Calculated properties

Q: What does v2-sregTM give for MnGa4 in Im-3m (remark: not the ground state)?
A: The net magnetic moment μ is 0.16 Bohr magnetons per atom.